Simulation summary

* melt-quenched amorphous InGaZnO4 (quench rate 3 K/ps), In atom (neighbours O at 2.07, 2.11, 2.13, 2.20, 2.39 and 2.40 Å; nearest metal Zn at 2.84 Å; 5.5 Å from the defect) at an O vacancy with one H 2.8 Å away (charge 0; as H on metal; the missing O was bonded to 1 Ga and 3 Zn; the metals nearest to the vacant site are Zn at 1.9 Å, In at 2.2 Å, Zn at 2.6 Å, Zn at 2.7 Å and Zn at 3.1 Å): HSE06 on r²SCAN geometries (remark: a learned potential made the glass; it may ionize in a larger cell; this form is never the stable one in HSE06) integrated s spin density within the atom's PAW sphere 0.003 electrons, np↑ − np↓ within the atomic PAW sphere 0.001 electrons, d contribution to the atomic spin moment inside the PAW sphere 0.000 electrons